{"compound": "adatom–rest-atom Si(111)(2×2) dosed from the pristine state to 7.8 adsorbed HCl per nm²", "system": "removal of one surface atom as SiCl3(g), 1.53 nm² cell", "method": "RPBE//r²SCAN+rVV10", "remark": "not checked against measurements; a rebuilt layer, which a real surface needn't reach; an upper bound", "energy of removal at the most favourable site found, using surface ligands where any are needed [eV]": 1.55}